formula  space group  system  method  remark  result
CuCo6La12  Im-3, cubic  -  r2SCAN + SOC  -  magnetic anisotropy energy density 0.13 MJ/m³; magnetocrystalline anisotropy (MCA) 0.072 meV per magnetic atom
Au4Y3Ge2  C2/m, monoclinic  -  DFT-r2SCAN  -  V_zz(Ge) 1.72 ×10²¹ V/m²; germanium electric field gradient (EFG) asymmetry parameter 0.14; unsigned quadrupole coupling constant (QCC) of Ge 8.14 MHz; highest-frequency Ge NQR line 1.35 MHz
Ga2CuPt2La  Cmmm, orthorhombic  -  DFT-r2SCAN  -  lanthanum electric field gradient (EFG) asymmetry parameter 0.26; V_zz(Pt) -4.85 ×10²¹ V/m²; platinum electric field gradient (EFG) asymmetry parameter 0.19
AlCoCrB2  Amm2, orthorhombic  -  r2SCAN + SOC  -  magnetic anisotropy energy density 0.34 MJ/m³; magnetocrystalline anisotropy (MCA) 0.050 meV per magnetic atom
KUAu2Sb2  P-3m1  -  r2SCAN+rVV10  -  unsigned quadrupole coupling constant (QCC) of Au 428 MHz; highest-frequency Au NQR line 214 MHz
AgCuHgGeS4  I-4  -  DFT-r2SCAN  -  V_zz(Hg) 15.9 ×10²¹ V/m²; mercury electric field gradient (EFG) asymmetry parameter 0.00; unsigned quadrupole coupling constant (QCC) of Hg 149 MHz; highest-frequency Hg NQR line 74.6 MHz; V_zz(Ge) -0.34 ×10²¹ V/m²
TiPtZn  Cmcm  -  DFT-r2SCAN  -  V_zz(Pt) -13.2 ×10²¹ V/m²; platinum electric field gradient (EFG) asymmetry parameter 0.17
Mg2Sr2As3  C2/m, monoclinic  electrons  HSE06 + SOC  -  thermoelectric power at 600 K and a carrier density of 1e+21 cm⁻³ -22 uV/K
Pt3Ru2V3  Immm, orthorhombic  -  r2SCAN + SOC  -  orbital moment of Ru with magnetisation in the [1 0.08 0] direction 0.002 μ_B; orbital contribution to the Ru magnetic moment with spins oriented along the c axis 0.001 μ_B
In2AsP(001)/Bi interface  -  -  r2SCAN with HSE06 band edges  this method failed a lab check: a barrier's change between two contacts on one III–V crystal; this method failed a lab check: a barrier's change between two nitrides or other such compounds on Si or Ge  n-type barrier height 0.18 eV
PtLaBa2O6  Fm-3m, cubic  -  DFT-HSE06  -  max abs(m) in Pt atomic spheres 0.47 μ_B
Sn3In4O12  P1, triclinic  In self-interstitial, in the growth that favours it most  r2SCAN with HSE06 band edges  further charges may be stable  defect formation energy of the +1 charge state for E_F at the valence band edge 0.61 eV
Sb(0001) on LiF(001) (rock salt structure)  -  -  r2SCAN+rVV10  -  interfacial distance 3.29 angstrom
Au6CuSr2Si  R-3m, rhombohedral  197Au Mössbauer spectrum  DFT-r2SCAN  -  QS(Au) -2.84 mm/s; V_zz(Au) -26.6 ×10²¹ V/m²; gold electric field gradient (EFG) asymmetry parameter 0.17
AlCoY3S7  P6_3, hexagonal  (10-10)-oriented surface, terminated by a half layer of Co over S, S, S, Y, Y, S, AlS, Y, S, S, S, S, Y, AlS, S, Y, Y, S, S, S and 2 Co, from the bulk band edges  DFT-HSE06  -  conduction band minimum below the vacuum level 3.95 eV
BeGeAsP  I212121  -  HSE06 + SOC  -  Seebeck coefficient α at 600 K without doping 75 uV/K
PdAg4Au4  I4/mmm  -  DFT-r2SCAN  -  V_zz(Au) 5.05 ×10²¹ V/m²; gold electric field gradient (EFG) asymmetry parameter 0.79; unsigned quadrupole coupling constant (QCC) of Au 66.9 MHz; highest-frequency Au NQR line 36.7 MHz
MnP2O7  P-1, triclinic  -  r2SCAN + SOC  -  magnetic anisotropy energy density 0.031 MJ/m³; magnetocrystalline anisotropy (MCA) 0.024 meV per magnetic atom
Ga2Ir2MnTi2Mg  P-4m2, tetragonal  -  r2SCAN + SOC  -  orbital contribution to the Mn magnetic moment with spins oriented along the c axis 0.032 μ_B; m_L(Mn) with spins along the a direction 0.030 μ_B
orthorhombic CdP2  -  -  HSE06 + SOC  -  ratio of a-axis electrical conductivity to relaxation time at 900 K without doping 1.6e-05 ×10¹⁸ per Ω m s; undoped conductivity σ along lattice vector b divided by scattering time τ at 900 K 2.3e-05 ×10¹⁸ per Ω m s; undoped conductivity σ along lattice vector c divided by scattering time τ at 900 K 2.9e-05 ×10¹⁸ per Ω m s
AlCuTe2  Pm, monoclinic  -  HSE06 + SOC  -  S_undoped(900 K) with DOS scattering -3 uV/K
SrBa2BN3  P4/mmm, tetragonal  holes  HSE06 + SOC  -  thermoelectric power at 600 K and a carrier density of 1e+18 cm⁻³ 738 uV/K; thermoelectric power at 600 K and a carrier density of 1e+19 cm⁻³ 540 uV/K; thermoelectric power at 600 K and a carrier density of 1e+20 cm⁻³ 345 uV/K; thermoelectric power at 600 K and a carrier density of 1e+21 cm⁻³ 170 uV/K
Pd3AuBi8  R-3  -  r2SCAN+rVV10  -  unsigned quadrupole coupling constant (QCC) of Au 7.47 MHz; highest-frequency Au NQR line 3.74 MHz
Sn3Zn4AuSr2  P-4m2, tetragonal  -  DFT-r2SCAN  -  V_zz(Au) -7.66 ×10²¹ V/m²; gold electric field gradient (EFG) asymmetry parameter 0.00
PuRb4O5  I4/m, tetragonal  -  DFT-r2SCAN  -  saturation magnetisation μ_0M_s 0.10 T
AuSc3Ge3  C2/m, monoclinic  197Au Mössbauer spectrum  DFT-r2SCAN  -  QS(Au) 1.34 mm/s; V_zz(Au) 12.5 ×10²¹ V/m²; gold electric field gradient (EFG) asymmetry parameter 0.25
BaAu2Ge2  I4/mmm  -  DFT-r2SCAN  -  VLT (10 nm film) 37 %
FeYB  P4/nmm, tetragonal  -  r2SCAN+rVV10  elastically unstable  stiffness coefficient c11 129 GPa; stiffness coefficient c12 148 GPa; stiffness coefficient c13 56.2 GPa; stiffness coefficient c33 103 GPa; stiffness coefficient c44 53.2 GPa; stiffness coefficient c66 108 GPa
BiGaCo2Nb2  I-42d, tetragonal  -  HSE06 + SOC  -  a-axis Seebeck coefficient α_a (undoped, T = 600 K) -18 uV/K; a-axis Seebeck coefficient α_a (undoped, T = 900 K) -215 uV/K; Seebeck coefficient along c at zero doping and T = 600 K -308 uV/K; Seebeck coefficient along c at zero doping and T = 900 K -287 uV/K
V2S3  P2_1/m, monoclinic  -  DFT-r2SCAN  -  Néel temperature 189 K; velocity of the slowest spin waves 4.4 km/s
Rh2(SO4)3  R-3  at 300 K  DFT-r2SCAN  -  median mean free path of heat-carrying phonons 19 nm; median group velocity of heat-carrying phonons 2.8 km/s; median relaxation time of heat-carrying phonons 6.9 ps
Ga2Au2La  I4/mmm, tetragonal  -  DFT-r2SCAN  -  V_zz(La) -0.31 ×10²¹ V/m²; unsigned quadrupole coupling constant (QCC) of La 1.55 MHz; highest-frequency La NQR line 0.333 MHz; V_zz(Au) -3.93 ×10²¹ V/m²; gold electric field gradient (EFG) asymmetry parameter 0.00